Q: What does r2SCAN+rVV10 give for WF6 on an otherwise clean Pd(111) surface (adsorbed without dissociation, 0.95/nm²) (remark: this method missed its lab check)?
A: The binding energy to the surface (negative if bound) is -0.56 eV.

Task: estimate the r2SCAN ΔSCF on r2SCAN+rVV10 geometries result for an O atom (in O2; bonded to O, and to Ti of the surface; one of 2 alike) of reacted O3 (split into O (on Ti) and O2 (on Ti)) on fully oxygen-covered TiN(111), with the O adatoms extending the N sublattice and a third of them carrying H (areal coverage of 1.08 per square nanometer) (remark: its lab check passed, but had no case like this; an idealized termination; other products may be lower).
Answer: O 1s BE (vs. EF, one-point calibration to experiment) 531.48 eV

Q: What does optB88-vdW//r2SCAN+rVV10 give for the reaction HfCp(NMe2)3 → C11H22HfN3* + H* (by C-H scission; HfCp(NMe2)3 = (cyclopentadienyl)tris(dimethylamido)hafnium) at a full inhibitor layer of bis(dimethylamino)dimethylsilane (bound by SiMe2(NMe2)2 → SiC6H17N2* + ½ H2; 1.9 per nm²) on pristine Ru(0001) (A = 1.57 nm² per cell) (remark: not checked against measurements; the inhibitors move aside, over an unknown barrier)?
A: The ΔEr for forming the adsorbed products from the non-interacting reactants is -0.27 eV.

Q: What does PBE0-D3(BJ)//ωB97X-D3(BJ) give for the gas-phase protolysis MoF6 + CH3OH → Mo(CH3O)F5 + HF (remark: the same calculation in ωB97M-V missed its lab check on transition metals' reaction enthalpies)?
A: The ΔH of reaction at 298 K is -35.6 kJ/mol.

Task: estimate the transition-state theory on ωB97M-V//r2SCAN+rVV10 result for the reaction [C6H4N3]* + Mo(CO)6 → [C6H4N3]Mo(CO)5* + CO at a full inhibitor layer of benzotriazole (bound by benzotriazole + OH* → C6H4N3* + H2O; 3.6 per nm²), less one molecule per cell, on amorphous Al2O3 with 7.2×10¹⁴ OH/cm² (at a gas pressure of 10 Pa, in a 1.11 nm² simulation cell) (remark: not checked against measurements; an unconfirmed saddle; one patch of a glass that a learned potential made; the slab has a lower form; with estimated vibrations).
Answer: base-10 logarithm of the per-site net rate in s⁻¹ at 150 °C, assuming no competing reactions -8.0, base-10 logarithm of the per-site net rate in s⁻¹ at 250 °C, assuming no competing reactions -6.5 and base-10 logarithm of the per-site net rate in s⁻¹ at 350 °C, assuming no competing reactions -5.5

Q: What does PBEsol on rescaled r2SCAN geometries give for a free-standing 1.73 nm thick (0001) film of Os (P63/mmc) (8 atomic layers) (remark: not checked against measurements)?
A: The excess energy with respect to bulk at 0 K is 0.342 eV/atom and the excess energy per unit nominal surface area at 0 K is 3.39 J/m².

Task: estimate the PBE0-D3(BJ)//ωB97X-D3(BJ) result for the gas-phase dissociative electron attachment e⁻ + TiF2(NMe2)2 → TiF(NMe2)2 + F⁻ (remark: not checked against measurements).
Answer: thermochemical threshold at 0 K 2.73 eV

Task: estimate the DD-PBE0 result for V_O in amorphous In-Ga-Zn-O (In:Ga:Zn = 4:2:3 at. ratio) (site-averaged, EF at the CBM, relative to ½O2) (remark: a learned potential made the glass; not checked against measurements; some of its traps are shallow in r2SCAN, and may ionise in a larger cell).
Answer: ΔEf (charge 0) 3.50 eV